nickel disilicide (NiSi$_{2}$) (Fm$\bar{3}$m, No. 225), shear displacement of 1/2[1$\bar{1}$0] across the (111) slip plane, slip between atomic layers 1.52 Å apart, 2% in-plane biaxial compression by r²SCAN (remark: not checked against measurements; the true top may lie between two points) => unstable stacking fault energy (also relaxed sideways) 690 mJ/m², fraction of the slip at the energy's maximum (also relaxed sideways) 0.24
boron nitride (BN) (F$\bar{4}$3m, No. 216), shear displacement of 1/6[11$\bar{2}$] across the (111) slip plane, glide set, electron-doped to 10×10²⁰ e⁻/cm³ by r²SCAN (remark: not checked against measurements) => unstable stacking fault energy (relaxed only along the normal) 3458 mJ/m², fraction of the slip at the energy's maximum (relaxed only along the normal) 0.5, greatest restoring stress (relaxed only along the normal) 77.02 GPa, fault energy after the whole slip (relaxed only along the normal) 268 mJ/m²